DFT results

crystal; case; theory; remark; result
Zr at the (11-21)[1-100] symmetric tilt grain boundary of hcp Ru; Ru-site substitution at the site of greatest compression, GB area per solute 0.84 nm²; r²SCAN; this method missed its lab check; energy change on moving the solute from a substitutional site in bulk Ru to the segregation site -0.15 eV
Pd at the Ru(0001)/TiN(111) coincidence interface with Ti-terminated TiN; solute on the most compressed Ru site, one per 1.01 nm², 16:13 cell match, 13.9° rotation, TiN strain 0.3% and 0.3%; r²SCAN; "not checked against measurements; an idealized interface, with no sites tried inside the TiN"; energy change on moving the solute from a substitutional site in bulk Ru to the segregation site -0.10 eV
Sn at the coincidence-site interface formed by Ru(0001) and WC-structure TaN(0001) with Ta termination; area per solute 1.01 nm², supercell with 16:13 surface cells, rotation angle 13.9°, in-plane strains in TaN of 2.2% and 2.2%; GGA-PBEsol; "not checked against measurements; an idealized interface, with no sites tried inside the TaN"; segregation energy at the most stable site, relative to a substitutional site in bulk Ru (negative = favorable segregation) -0.51 eV